First-principles data

Compound & Space group & Theory & Result \\
\hline
PuBr2Cl3 & Cm & r2SCAN+rVV10 & conduction-band density-of-states effective mass 14 m0; effective DOS N$_{c}$ (T = 300 K) 1.3e+21 cm^-3; energy separation to the next conduction band of the same spin 0.02 eV; effective mass of a hole (m*$_{h}$) 16 m0; valence-band density-of-states effective mass 15 m0; N$_{V}$ (300 K) 1.5e+21 cm^-3 \\
orthorhombic Zr$_{6}$BCl$_{14}$ & #64 & r2SCAN meta-GGA & conduction-band density-of-states effective mass 13 m0; effective DOS N$_{c}$ (T = 300 K) 1.2e+21 cm^-3; energy separation to the next conduction band of the same spin 0.00 eV; effective mass of a hole (m*$_{h}$) 3.8 m0; valence-band density-of-states effective mass 4.6 m0; N$_{V}$ (300 K) 2.5e+20 cm^-3 \\
LiPb(CO3)2 & R-3 & r2SCAN meta-GGA & conduction-band density-of-states effective mass 2.8 m0; effective DOS N$_{c}$ (T = 300 K) 1.2e+20 cm^-3; effective mass of a hole (m*$_{h}$) 5.7 m0; valence-band density-of-states effective mass 19 m0; N$_{V}$ (300 K) 2.1e+21 cm^-3; valence-band separation E$_{v1}$ − E$_{v2}$ within the VBM spin channel 0.52 eV \\
monoclinic Cs$_{6}$Br$_{3}$Cl$_{2}$ & #12 & r2SCAN+rVV10 & conduction-band density-of-states effective mass 2.8 m0; effective DOS N$_{c}$ (T = 300 K) 1.2e+20 cm^-3; energy separation to the next conduction band of the same spin 0.45 eV; effective mass of a hole (m*$_{h}$) 2.8 m0; valence-band density-of-states effective mass 2.5 m0; N$_{V}$ (300 K) 9.8e+19 cm^-3 \\